DFT results

At the DFT (r2SCAN) level, B at the (11-24)[1-100] symmetric tilt boundary in hexagonal close-packed Ru (interstitial, 1.55 solute atoms/nm²) shows a min. B-Ru interatomic distance, d_min of 2.16 Å, a net Bader charge of the B solute atom of -0.15 e and a Δδn (normal expansion, relative to clean GB) of 0.05 Å.